First-principles data

Task: estimate the GGA-PBEsol result for tetragonal BaCa$_3$Zr$_4$O$_{12}$ (#111) (remark: doubtful: the cell and its end members may not have kept one structure).
Answer: energy of mixing from BaZrO3 and CaZrO3 in the I4/mcm structure 14.25 meV/atom